{"formula": "Sr2CuTaO6", "sg": "I4/m", "xc": "r2SCAN+U", "net spin moment [μ_B/atom]": 0.00}
{"formula": "CoIrSi4", "sg": "I41/amd", "xc": "GGA-PBEsol", "net spin moment [μ_B/atom]": 0.00}
{"formula": "HgPd3Au4Po4Te6", "sg": "C2/m", "xc": "r²SCAN", "net spin moment [μ_B/atom]": 0.00}
{"formula": "BaSrCuO3", "sg": "Imm2", "xc": "r2SCAN+U", "net spin moment [μ_B/atom]": 0.00}
{"formula": "OF2 (oxygen difluoride)", "sg": "Aea2", "xc": "PBE0", "net spin moment [μ_B/atom]": 0.00}
{"formula": "Fe2Zn", "sg": "I4/mmm", "xc": "r²SCAN", "net spin moment [μ_B/atom]": 1.71}
{"formula": "ZrTe5", "sg": "Cmcm", "xc": "r2SCAN+D4", "net spin moment [μ_B/atom]": 0.00}
{"formula": "LuTiTaO6", "sg": "Pnc2", "xc": "HSE06", "net spin moment [μ_B/atom]": 0.00}
{"formula": "ReCuAl2", "sg": "I-4m2", "xc": "r²SCAN", "net spin moment [μ_B/atom]": 0.00}
{"formula": "Lu2Zr4O11", "sg": "Cm", "xc": "r²SCAN", "net spin moment [μ_B/atom]": 0.00}
{"formula": "Cs2MnO2", "sg": "Ibam", "xc": "r2SCAN+U", "net spin moment [μ_B/atom]": 0.00}
{"formula": "W5Mo4Re3C12", "sg": "P4/mmm", "xc": "r²SCAN", "net spin moment [μ_B/atom]": 0.00}
{"formula": "AgNbO3 (silver niobium oxide)", "sg": "R3c", "xc": "r²SCAN", "net spin moment [μ_B/atom]": 0.00}
{"formula": "AlS (aluminum monosulfide)", "sg": "P63/mmc", "xc": "HSE06+D3", "net spin moment [μ_B/atom]": 0.00}
{"formula": "Mg3Zr8N11", "sg": "R-3m", "xc": "r²SCAN", "net spin moment [μ_B/atom]": 0.00}
{"formula": "AlSnF5", "sg": "C2/m", "xc": "r²SCAN", "net spin moment [μ_B/atom]": 0.00}